First-principles data

| Formula | Case | Theory | Remark | Result |
|---|---|---|---|---|
| neutral He atom interacting with a neutral Y atom in vacuum | lowest-energy state found, with respect to the isolated atoms | scalar-relativistic MP2 | not checked against measurements | E_int at R = 3.5 Å 0.075 eV |
| an isolated pair of neutral As and Se atoms | lowest electronic state found, relative to the separate atoms | scalar-relativistic PBE0 | not checked against measurements | E_int at R = 0.6 Å 1012.8 eV; E_int at R = 0.7 Å 567.4 eV; E_int at R = 0.8 Å 325.6 eV; E_int at R = 0.9 Å 197.2 eV; E_int at R = 1 Å 124.4 eV; E_int at R = 1.1 Å 80.04 eV |
| neutral Tc atom interacting with a neutral Rh atom in vacuum | lowest-energy state found, with respect to the isolated atoms | scalar-relativistic LDA | not checked against measurements | E_int at R = 0.7 Å 923.2 eV; E_int at R = 0.8 Å 532.8 eV; E_int at R = 0.9 Å 309.0 eV; E_int at R = 1 Å 182.1 eV; E_int at R = 1.1 Å 107.8 eV; E_int at R = 1.2 Å 62.64 eV |
| neutral N atom interacting with a neutral Al atom in vacuum | lowest-energy state found, with respect to the isolated atoms | scalar-relativistic MP2 | not checked against measurements | E_int at R = 1.3 Å 2.653 eV; E_int at R = 1.4 Å 0.344 eV; E_int at R = 1.5 Å -0.728 eV |
| neutral H atom interacting with a neutral Xe atom in vacuum | lowest-energy state found, with respect to the isolated atoms | scalar-relativistic PBE0 | not checked against measurements | E_int at R = 2 Å 0.592 eV; E_int at R = 2.2 Å 0.342 eV; E_int at R = 2.4 Å 0.199 eV; E_int at R = 2.6 Å 0.115 eV; E_int at R = 2.8 Å 0.065 eV |
| neutral Al atom interacting with a neutral Y atom in vacuum | lowest-energy state found, with respect to the isolated atoms | scalar-relativistic MP2 | not checked against measurements | E_int at R = 0.6 Å 584.0 eV; E_int at R = 0.7 Å 351.0 eV; E_int at R = 0.8 Å 227.8 eV; E_int at R = 0.9 Å 155.7 eV; E_int at R = 1 Å 107.5 eV; E_int at R = 1.1 Å 74.13 eV |
| neutral Ca atom interacting with a neutral Co atom in vacuum | lowest-energy state found, with respect to the isolated atoms | scalar-relativistic PBE0 | not checked against measurements | E_int at R = 1.8 Å 0.770 eV; E_int at R = 2 Å 0.167 eV |
| neutral Kr atom interacting with a neutral W atom in vacuum | lowest-energy state found, with respect to the isolated atoms | scalar-relativistic ωB97M-V | not checked against measurements; lacks spin-orbit coupling, which matters here | E_int at R = 1.8 Å 8.604 eV; E_int at R = 2 Å 3.818 eV; E_int at R = 2.2 Å 1.749 eV; E_int at R = 2.4 Å 0.895 eV; E_int at R = 2.6 Å 0.541 eV; E_int at R = 2.8 Å 0.286 eV |
| neutral Ne atom interacting with a neutral Hg atom in vacuum | lowest-energy state found, with respect to the isolated atoms | scalar-relativistic MP2 | not checked against measurements | E_int at R = 2 Å 1.973 eV; E_int at R = 2.2 Å 0.976 eV; E_int at R = 2.4 Å 0.481 eV; E_int at R = 2.6 Å 0.231 eV; E_int at R = 2.8 Å 0.105 eV; E_int at R = 3 Å 0.042 eV |
| neutral Li atom interacting with a neutral Bi atom in vacuum | lowest-energy state found, with respect to the isolated atoms | scalar-relativistic ωB97M-V | not checked against measurements; lacks spin-orbit coupling, which matters here | E_int at R = 1.3 Å 13.26 eV; E_int at R = 1.4 Å 9.208 eV; E_int at R = 1.5 Å 6.453 eV; E_int at R = 1.6 Å 4.560 eV; E_int at R = 1.8 Å 1.717 eV; E_int at R = 2 Å 0.060 eV |
| neutral F atom interacting with a neutral Sr atom in vacuum | lowest-energy state found, with respect to the isolated atoms | scalar-relativistic CCSD(T) | not checked against measurements | E_int at R = 0.15 Å 11267.3 eV; E_int at R = 0.2 Å 6609.9 eV; E_int at R = 0.25 Å 4196.3 eV; E_int at R = 0.3 Å 2758.1 eV; E_int at R = 0.35 Å 1877.7 eV; E_int at R = 0.4 Å 1323.2 eV |
| neutral Al atom interacting with a neutral Au atom in vacuum | lowest-energy state found, with respect to the isolated atoms | scalar-relativistic Hartree-Fock | not checked against measurements | E_int at R = 2 Å -0.300 eV |
| an isolated pair of neutral Rb and Te atoms | lowest electronic state found, relative to the separate atoms | scalar-relativistic LDA | not checked against measurements | E_int at R = 0.7 Å 967.1 eV; E_int at R = 0.8 Å 586.4 eV; E_int at R = 0.9 Å 367.7 eV; E_int at R = 1 Å 240.7 eV; E_int at R = 1.1 Å 162.7 eV; E_int at R = 1.2 Å 112.0 eV |
| neutral V atom interacting with a neutral Ga atom in vacuum | lowest-energy state found, with respect to the isolated atoms | scalar-relativistic CCSD(T) | not checked against measurements | E_int at R = 2.2 Å -0.704 eV |
| an isolated pair of neutral N and Xe atoms | lowest electronic state found, relative to the separate atoms | scalar-relativistic ωB97M-V | not checked against measurements | E_int at R = 3 Å 0.085 eV; E_int at R = 3.25 Å 0.018 eV |
| neutral Se atom interacting with a neutral W atom in vacuum | lowest-energy state found, with respect to the isolated atoms | scalar-relativistic PBE0 | not checked against measurements; lacks spin-orbit coupling, which matters here | E_int at R = 1.6 Å 9.485 eV; E_int at R = 1.8 Å 0.406 eV; E_int at R = 2 Å -2.885 eV; E_int at R = 2.2 Å -3.803 eV |